{"formula": "bare C54-TiSi2(001)", "case": "N atom (in C9H24N3Ti; bonded to 2 C and Ti; one of 2 alike) of reacted Ti(NEtMe)4 (split into C9H24N3Ti (on Si and Ti) and C3H8N (on Ti)), coverage 0.64 per nm²", "xc": "RPBE ΔSCF on r2SCAN+rVV10 geometries", "remark": "its lab check passed, but had no case like this; the thin slab distorts; the surface is metastable, as it has a lower form; other products may be lower", "E_B(N 1s) (E_F = 0, calibrated to one experimental line) [eV]": 397.83}
{"formula": "a regular Si-Si bond near the interface of SiO2 on relaxed Si0.5Ge0.5(001)", "case": "0.7 Å into the Si0.5Ge0.5 from interface 2, total charge +1, reaction: Si-H-Si → Si-Si + H on a nearby anion", "xc": "HISS", "remark": "one path at one site in one model; not checked against measurements", "forward barrier height [eV]": 2.08}
{"formula": "hydroxylated (0001) slab of hexagonal La2O3 (OH coverage: 10.0 nm⁻²)", "case": "surface O atom (bonded to 5 La; 3.3 Å below the adsorbate-free surface's top heavy atom) beside reacted Cl2 (split into 2 × Cl (on La)), coverage 0.83 per nm²", "xc": "r2SCAN on r2SCAN+rVV10 geometries", "remark": "one of several forms of this termination; the surface is metastable, as it has a lower form; other products may be lower", "ground-state partial charge on O from Bader analysis [e]": -1.38}
{"formula": "a-Ga-Zn-O (cation ratio Ga:Zn = 1:5)", "case": "O atom (neighbours Zn at 1.90 Å (which has 4 O), Zn at 1.94 Å (4 O), Zn at 1.95 Å (4 O), Zn at 1.99 Å (4 O)), defect-free, quenched sample 7, 1 eV broadening, energy scale calibrated to ZnO's measured peak", "xc": "LAK with a full core hole on r2SCAN geometries", "remark": "such values missed their lab check; a learned potential made the glass", "onset energy of the oxygen K-edge NEXAFS spectrum at the 0.25 Mb level [eV]": 532.05, "centroid energy of the O K-edge absorption spectrum between 528 and 548 eV [eV]": 539.06, "oxygen K-edge absorption peak energy (1st of 3 peaks) [eV]": 534.3, "energy of the 2nd of 3 peaks in the O K-edge XANES [eV]": 537.8, "energy of the 3rd of 3 peaks in the O K-edge XAS spectrum [eV]": 547.4}
{"formula": "Zn4SeS3", "sg": "P-43m", "case": "W on Zn's site, an ordered alloy", "xc": "DFT (r2SCAN)", "Q_Bader(W), q = +2 [e]": 1.57, "Q_Bader(W), q = 0 [e]": 1.11}
{"formula": "monoclinic HfO2", "sg": "P21/c", "case": "Sc on Hf's site next to Ti on Hf's site, charge 0, spin 1/2, about C1 symmetry, nucleus: Hf with 7 O at 2.05 to 2.23 Å, 2.23 Å from the atom with the most spin", "xc": "r2SCAN on HSE06 geometries", "remark": "a lower, rearranged state exists; the isotropic part lacks core polarization", "¹⁷⁷Hf Fermi contact hyperfine interaction [MHz]": -15.4, "axial part (A∥ − A_iso)/2 of the ¹⁷⁷Hf hyperfine tensor [MHz]": -0.51}
{"formula": "NiSi (nickel monosilicide)", "sg": "Pnma", "case": "pair of substitutional As on the Si site and off-centre substitutional C on the Ni site, MnP type structure, 96-site supercell, 4.22 Å apart, on lattice sites 3.48 Å apart, sharing no host neighbours, C beside 4 Si and 1 Ni", "xc": "DFT (r2SCAN)", "shortest C-Si interatomic distance [Å]": 1.89, "C off-site displacement [Å]": 0.92}
{"formula": "β-ZrF4(100) slab", "case": "ligand transfer F* + AlCl(CH3)2 → CH3* + AlFCl(CH3), which hands CH3 to a top Zr atom (originally bonded to 6 F; already with 1 CH3 in place of as many F), 1.54 nm² cell", "xc": "r2SCAN+rVV10", "r(C-Zr) at the TS, bond formed [Å]": 2.36, "r(Al-F) at the TS, bond formed [Å]": 1.77, "r(Al-C) at the TS, bond broken [Å]": 2.38, "r(F-Zr) at the TS, bond broken [Å]": 2.26, "lower bound on ν‡, the imaginary frequency at the saddle point [cm⁻¹]": 135}